When ScTa6Sn6 (P6/mmm, #191) is calculated with DFT-r2SCAN, the electron occupation of the 3d subshell per scandium atom is 1.9, the occupied Sc 3d band center relative to the Fermi level is -1.55 eV, the electron occupation of the 5d subshell per tantalum atom is 4.1, the occupied Ta 5d band center relative to the Fermi level is -2.33 eV, the electron occupation of the 5s subshell per tin atom is 1.3 and the occupied Sn 5s band center relative to the Fermi level is -8.03 eV.

When CoRh2Te6 (C2/m, #12) is calculated with r2SCAN+rVV10, the electron occupation of the 5p subshell per tellurium atom is 4.1 and the occupied Te 5p band center relative to the Fermi level is -3.30 eV.